bare TiN(100) facet, reaction AlMe2(OiPr) → AlMe(OiPr)* + Me* (dissociative adsorption), 1.16 nm² surface cell by rev-vdW-DF2//r2SCAN+rVV10 (remark: not checked against measurements; its electronic state is in doubt) -> energy of the product relative to the separated reactants -0.55 eV
a-Zn2SiO4, reaction Si-O + CH3OH → Si-OCH3 + H-O of one molecule with one Si-O bond, attack at Si with 4 O nearest neighbors, breaking a typical 1.65 Å bond to O, which has 1 Si and 2 Zn neighbors and bond angles of 90° and 161° with that bond by r2SCAN on r2SCAN+rVV10 geometries (remark: the same calculation in r2SCAN+rVV10 missed its lab check on reaction energies; a learned potential made the glass; other bonds change too; the search is unsure in glasses with a metal; the attacked bond doesn't fully break; includes a lasting rearrangement of the glass) -> energy change on reaction, starting from the free gas and the gas-free glass (negative when favoured) 2.37 eV
the reaction Si(CH3)2(N(CH3)2)* → Si(CH3)(N(CH3)2)* + CH3* on W(110) by RPBE//rev-vdW-DF2 (remark: not checked against measurements) -> reaction energy E_rxn, non-interacting separate adsorbates -0.57 eV
(110) surface of MgF2, ligand transfer F* + SiCl3(CH3) → Cl* + SiFCl2(CH3), which hands Cl to a top Mg atom (originally bonded to 5 F), 1.58 nm² surface cell by r2SCAN+rVV10 (remark: not checked against measurements; the ligand ends on another atom) -> reaction energy from the most strongly bound state found to the separated products 1.17 eV
the reaction Al(CH3CH(CH2)CH3)2(EtCp)* → Al(CH3CH(CH2)CH3)2* + (EtCp)* on Al/Ru-terminated RuAl(110) by RPBE//rev-vdW-DF2 (remark: this method puts whole depositions too far uphill; an adsorbate's ring lies on the surface, and has nearly left its metal) -> reaction energy E_rxn, non-interacting separate adsorbates -0.68 eV
B- and P-doped silica glass with B:P:Si = 3:2:14 (simulated as Si28B6P4O75), reaction B-O + HBr → B-Br + H-O of one molecule with one B-O bond, search over bonds of this kind, lowest result by r2SCAN+rVV10 (remark: this method missed its lab check on reaction energies; the glass is a bond-switching model; the attacked bond doesn't fully break) -> energy change on reaction, starting from the free gas and the gas-free glass (negative when favoured) -0.33 eV
bond scission of adsorbed HCHO that gives CH2* and O* on iridium (100) by optB88-vdW//rev-vdW-DF2 (remark: not checked against measurements) -> reaction energy E_rxn, non-interacting separate adsorbates -0.30 eV
CH3CH2I(ads) → CH2CH2I(ads) + H(ads) on Mo(110) at a PF3 precoverage of 3.6 nm⁻², surface cell area 1.12 nm² by rev-vdW-DF2 (remark: not checked against measurements) -> reaction energy E_rxn, non-interacting separate adsorbates -0.44 eV
OH-terminated SiO2(101) (α-cristobalite, single silanols, 4.9 OH nm⁻²), etch step (*O)2SiF2 + HCl(g) + NH3(g) → (*O)SiClF2 + *OH + NH3(g) (HCl breaking the Si-O back bond, with NH3 as the proton's relay; once the site has reacted with 1 HF), 1.63 nm² surface cell by HSE06-D3(BJ)//r2SCAN+rVV10 (remark: not checked against measurements) -> E(separated products) − E(separated reactants) 0.21 eV, energy of the separated products relative to the separated reactants for the best site found 0.01 eV, adsorbed product complex energy with respect to the isolated reactants -0.52 eV
Ti(0001) with 7.6×10¹⁴ cm⁻² F adsorbed on the terrace, etch step *TiF2 + *F → TiF3(g) (the Ti is an adatom, and takes F from the terrace), 1.19 nm² surface cell by rev-vdW-DF2//r2SCAN+rVV10 (remark: not checked against measurements; its electronic state is in doubt; r2SCAN+rVV10's magnetism here may be an artefact; the open-shell product is less sure) -> ΔE_r for forming the separated products 4.02 eV, desorption energy (E_des) of the gas-phase product 3.40 eV
otherwise adsorbate-free Si(001)-(2×1), reaction SiH2Cl* → SiHCl* + H* (decomposition of an adsorbed fragment; the group's H moves to a surface Si atom that is three or more bonds from its site, and its Si atom bonds to a surface Si atom that is two bonds from its site) at the two atoms of one dimer (Ge-SiH2Cl and Ge-Cl), 2.36 nm² surface cell by rev-vdW-DF2//r2SCAN+rVV10 (remark: not checked against measurements; the reference surface relaxed to a lower form) -> reaction energy for forming the product at the most favourable site found -0.80 eV
CH3CH(CH3)N* → CH3C(CH3)N* + H* on the Al-terminated Ni2Al3(10-11) surface by optB88-vdW//rev-vdW-DF2 (remark: not checked against measurements) -> reaction energy E_rxn, non-interacting separate adsorbates 0.08 eV
the reaction SiBr2Cl* → SiBr2* + Cl* on Sc/Si-terminated ScSi(010) (axes c < a < b) by r2SCAN+rVV10//rev-vdW-DF2 (remark: not checked against measurements) -> reaction energy E_rxn, non-interacting separate adsorbates -1.32 eV
SiO2 (amorphous, Si:OH = 6:1, model formula Si36O75H6), reaction Si-O + CH3OH → Si-OCH3 + H-O of one molecule with one Si-O bond, one bond selected for low E_TS, r = 1.63 Å, CN(attacked Si) = 4 O, CN(leaving O) = 2 Si, θ(Si–O–Si) = 138° by r2SCAN+rVV10 (remark: this method missed its lab check on reaction energies; the glass is a bond-switching model) -> energy change on reaction, starting from the free gas and the gas-free glass (negative when favoured) -0.41 eV
amorphous hydrogenated carbon (a-C:H) containing 36 at.% hydrogen (C96H54 model), reaction C=C + HBr → C(Br)-CH of one molecule with one C=C bond, average of 3 typical bonds by r2SCAN on r2SCAN+rVV10 geometries (remark: the same calculation in r2SCAN+rVV10 missed its lab check on reaction energies; the glass is a bond-switching model; many such bonds gave no path) -> energy change on reaction, starting from the free gas and the gas-free glass (negative when favoured) 1.61 eV
CH3OH* dissociation into CH3* and OH* on O-precovered Ru(0001) (11.8 O/nm²), surface cell area 1.02 nm² by RPBE//rev-vdW-DF2 (remark: not checked against measurements) -> reaction energy E_rxn, non-interacting separate adsorbates 0.59 eV
the reaction Rh(CH2CHCHCH2)(Cp)* + O* → Rh(cyclo[CCHCHCHCH])(CH2CHCHCH2)* + OH* on Rh(100) by RPBE//rev-vdW-DF2 (remark: this method puts whole depositions too far uphill; an adsorbate's ring lies on the surface, and has nearly left its metal) -> reaction energy E_rxn, non-interacting separate adsorbates -0.97 eV
Ge(111), with one H on each top Ge atom, etch step (*Ge)GeH(OH)2 → *GeH + Ge(OH)2(g) (Ge(OH)2 leaving), 1.25 nm² cell by r2SCAN+rVV10 (remark: this method missed its lab check on desorption) -> net energy change of the reaction ending in isolated products 0.91 eV, desorption energy of the gas-phase product 0.25 eV
monoclinic ZrO2(-111) hydroxylated to 2.3 terminal OH/nm² and 2.3 bridging OH/nm², with 2.3 H2O/nm², reaction O-H* + AlCl3 → O-AlCl2* + HCl (first ligand exchange), 1.33 nm² supercell by HSE06-D3(BJ)//r2SCAN+rVV10 (remark: not checked against measurements; other bonds change too) -> E(separated products) − E(separated reactants) -2.22 eV, reaction energy ΔE from non-interacting reactants to adsorbed products, desorption not included -2.89 eV, desorption energy E_des of the gaseous product 0.67 eV
the reaction CH3C* → CH3* + C* on Al/Cu-terminated θ-CuAl2(101) by r2SCAN+rVV10//rev-vdW-DF2 (remark: not checked against measurements; the surface itself rearranges) -> reaction energy E_rxn, non-interacting separate adsorbates -0.02 eV
a-TiO2, reaction Ti-O + CH3OH → Ti-OCH3 + H-O of one molecule with one Ti-O bond, average of 3 typical bonds by rev-vdW-DF2 on r2SCAN+rVV10 geometries (remark: the same calculation in r2SCAN+rVV10 missed its lab check on reaction energies; a learned potential made the glass; the search is unsure in glasses with a metal; at some sites the attacked bond doesn't fully break) -> energy change on reaction, starting from the free gas and the gas-free glass (negative when favoured) 2.79 eV
SiH3CH3* → SiH2CH3* + H* over Si-terminated tetragonal WSi2(112) in the presence of 4.8 CH3 per nm², surface cell area 1.24 nm² by r2SCAN+rVV10//rev-vdW-DF2 (remark: not checked against measurements; the surface itself rearranges) -> reaction energy E_rxn, non-interacting separate adsorbates -0.45 eV
Si3H8(ads) → SiH3SiH2SiH2(ads) + H(ads) on TaSi2(10-12) (Si termination, Si precoverage 11.8 nm⁻²), surface cell area 1.53 nm² by RPBE//rev-vdW-DF2 (remark: not checked against measurements) -> reaction energy E_rxn, non-interacting separate adsorbates -1.30 eV
bond-breaking step that turns adsorbed Hf(NH)F₄ into adsorbed Hf(NH)F₃ plus fluorine adatom on Hf/N-terminated HfN(100) by optB88-vdW//rev-vdW-DF2 (remark: this method puts whole depositions too far uphill) -> reaction energy E_rxn, non-interacting separate adsorbates 0.44 eV